Calculated properties

compound & space group & method & S-wave velocity of the polycrystalline material [km s⁻¹] & θ$_D$^el [K] \\
\hline
Si$_3$GeC$_4$ & P$\bar{4}$3m, No. 215 & DFT (PBE) & 6.701 & 989.5 \\
ZrTi$_3$Re$_8$ & P3m1, No. 156 & PET-OMat-S (machine-learned potential) & 1.977 & 260.7 \\
Sc$_4$Pd$_3$PtSb$_4$ & P$\bar{4}$3m, No. 215 & DFT (PBEsol) & 2.595 & 313.8 \\
Zn$_6$MoWN$_8$ & Pm, No. 6 & SevenNet-l3i5 (machine-learned potential) & 2.468 & 355.6 \\